Calculated properties

## ThPtAl6 (space group P4/mmm), element: Al
r2SCAN, harmonic results
RMS displacement of Al along one axis at 298 K (r2SCAN): 0.085 Å